DFT results

Co(In) in cubic indium oxide (at the In site with 6 O neighbors (average distance 2.18 Å), spin moment 4 μB in the 0 charge state and 3 μB in the -1 charge state) was studied in HISS + one-dimensional multiphonon theory with HSE06 coupling (remark: the carrier changes its orbital on the way; a real capture probably passes through an excited state; other routes probably dominate; such values missed their lab check badly, and real capture can be far faster), where its direct multiphonon capture cross-section at 300 K (electron capture at charge 0) equals 3.7e-20 cm². Within LAK on r2SCAN geometries, an O atom (bonded to 2 Ga; 2.79 Å from the defect) at an O vacancy holding one H (charge -1; as H on metal; the missing O was bonded to 2 In, 1 Ga and 1 Zn; nearest metals In at 2.1 Å, Zn at 2.1 Å, Ga at 2.3 Å, In at 2.9 Å and Ga at 3.4 Å) in non-crystalline In–Ga–Zn oxide with [In]:[Ga]:[Zn] = 2:3:1 (remark: such values missed their lab check; a learned potential made the glass; it may ionize in a larger cell; metals trap two of the electrons, and in HSE06 such forms are almost never as stable as charge +1) is found to have a quadrupole coupling C_Q of ¹⁷O of -4.53 MHz. Within harmonic transition-state theory on r2SCAN+rVV10//rev-vdW-DF2, CH₃OH* → CH₂OH* + H* on Mo(321) precovered with 2.7 CH₂CHCH₂/nm² (cell cross-section 1.11 nm^2) (remark: the same calculation in rev-vdW-DF2 missed its lab check on clean surfaces' barriers; the layer rearranges into a higher form than its reference, and a lower one may exist; any barrier to entering the layer is left out) is found to have a log10 of the reaction probability per collision from the gas (300 °C, if the layer doesn't block it) of -2.3. Within RPBE, Pd migration by the vacancy mechanism in Ni (space group Fm-3m) (path: the lowest for long-range travel, on Ni's site, paired with a vacancy of Ni) is found to have a migration barrier of 1.02 eV. Within r2SCAN+rVV10, orthorhombic antipolar HfO₂ (space group No. 61, Pbca) containing beryllium on 3.12% of its cation sites and charge-balancing oxygen vacancies on 1.56% of its O sites (lattice-matched to the polar phase's (111) plane under 0% biaxial strain, own minimum-energy orientation, cation disorder from a single Hf₃₁BeO₆₃ SQS) is found to have an effective coordination number of Be of 3.0, a mean bond length of Be of 1.574 Å, an effective coordination number of Hf of 6.7, a mean bond length of Hf of 2.131 Å, an effective coordination number of O of 3.3 and a mean bond length of O of 2.105 Å. a short-circuited Mo(110)/ZrO₂(001)/Mo(110) capacitor with a polar Pca2_1 film (8 cation planes thick, bcc Mo strained to fit the film, abrupt single-domain model, polarization counted from cubic fluorite, with 1 O removed for each outermost cation at its top interface) was studied in RPBE on r2SCAN+rVV10 geometries (remark: not checked against measurements), where its difference between the polarities in the two interfaces' mean electron barrier (polarized up minus down) equals -0.39 eV. Within r2SCAN+rVV10, the reaction La-O + HCl → La-Cl + H-O of one molecule with one La-O bond in a-LaAlO₃ (reaction product at a typical 2.43 Å bond, attacked La 8-fold coordinated by O, leaving O bound to 4 La at 103°, 105° and 110° to the bond) (remark: a learned potential made the glass; other bonds change too; the molecule falls apart with no barrier; the attacked bond doesn't fully break) is found to have a Bader charge of the attacked La of 2.11 e, a Bader charge of the leaving O of -1.36 e, a Bader charge of the molecule's Cl of -0.73 e and a Bader charge of the transferred H of 0.59 e. the conversion of 5 gaseous MoI₄, 3 gaseous SiHCl₃ and 3 gaseous H₂ into solid Mo₅Si₃, 10 gaseous I2 and 9 gaseous HCl was studied in ωB97M(2) with measured sublimation enthalpies and rev-vdW-DF2's formation energy of the solid (remark: the same calculation in ωB97M-V missed its lab check), where its reaction enthalpy at 298 K equals 7.29 eV. interstitial Si near the interface of Si4O5N2 on Si(001) (1.6 Å into the Si from interface 1, bonded to 5 Si at charge +2, bonded to 4 Si at charge -1, Fermi level at the VBM of Si, against Si) was studied in r²SCAN (remark: one site in one model; the defect moves or rebonds away from this site; its depth differs with its charge; not checked against measurements), where its formation energy (charge +2) equals 3.20 eV. Within r2SCAN+rVV10 with HSE06 band edges, Zr(Zn) in tetragonal ordered Mg₀.₅Zn₀.₅Se (space group P4̄m2) (alloy with an ordered atomic arrangement) (remark: such peaks were too low in GaN) is found to have an emission peak if radiative (hole capture at charge +1) of 1.21 eV. the reaction Ni(CH2CHCH2)(Cp)* → Ni(CH2CHCH)(Cp)* + H* on Al/Ni-terminated NiAl(110) precovered with 5.3 CH3 per nm² (cell cross-section 0.94 nm^2) was studied in harmonic transition-state theory on RPBE//rev-vdW-DF2 (remark: may be too fast, as any rise to the separated fragments isn't counted; the reactant is unbound in this method, so this means little), where its log10 of the forward rate constant in s⁻¹ (200 °C) equals -3.7, its log10 of the forward rate constant in s⁻¹ (300 °C) equals -0.8 and its log10 of the forward rate constant in s⁻¹ (400 °C) equals 1.1. Ptᵢ in wurtzite gallium nitride (space group P6₃mc) (charge +3, spin 1/2, about C1 symmetry, nucleus: Pt with 6 N at 2.05 to 2.40 Å and 4 Ga at 2.40 to 2.71 Å, part of the defect and with the most spin) was studied in PBEsol on HSE06 geometries (remark: this charge is never the stable one), where its net spin on the atom (in its Voronoi cell) equals 0.418 electrons.